DFT results

According to RPBE//r²SCAN+rVV10, the reaction O-H* + AlH3(NEtMe2) → O-AlH2(NEtMe2)* + H2 (first ligand exchange) on α-cristobalite SiO2(101) with a single-silanol surface concentration of 4.9 × 10¹⁴ cm⁻² (simulation cell of area 1.63 nm²) (remark: r2SCAN+rVV10 missed its lab check on barriers) has an Ea (from the adsorbed state) of 0.66 eV, a transition-state energy relative to the separated reactants of 0.53 eV and an activation barrier for the reverse reaction, starting from the adsorbed products of 1.84 eV.